Simulation summary

PET-OMat-S (machine-learned potential) gives rhombohedral TaNb5P6 (No. 146) a lowest optical phonon frequency at Γ (imaginary shown as negative) of -83.07 cm-1.
DFT-PBEsol gives Al2SiSe (R-3m) a lowest optical phonon frequency at Γ (imaginary shown as negative) of 77.85 cm-1.
PET-OMat-S (machine-learned potential) gives Cr3Al2Ga2 (Cmmm) a lowest optical phonon frequency at Γ (imaginary shown as negative) of 57.44 cm-1.
CHGNet 0.3.0 (machine-learned potential) gives tetragonal Sr2Y2O5 (No. 123) a lowest optical phonon frequency at Γ (imaginary shown as negative) of -54.47 cm-1.
PET-OMat-S (machine-learned potential) gives orthorhombic ScRh4In3 (No. 47) a lowest optical phonon frequency at Γ (imaginary shown as negative) of 81.30 cm-1.
PET-OMat-S (machine-learned potential) predicts that orthorhombic Mn2B2Ge (No. 65) has a lowest optical phonon frequency at Γ (imaginary shown as negative) of 150.7 cm-1.
PET-OMat-S+D3(BJ) (machine-learned potential) predicts that monoclinic tin(IV) fluoride (No. 15) (at 4 GPa) has a lowest optical phonon frequency at Γ (imaginary shown as negative) of 114.6 cm-1.
PET-OMat-S (machine-learned potential) gives V3Nb2Al (P4/mmm) a lowest optical phonon frequency at Γ (imaginary shown as negative) of 69.03 cm-1.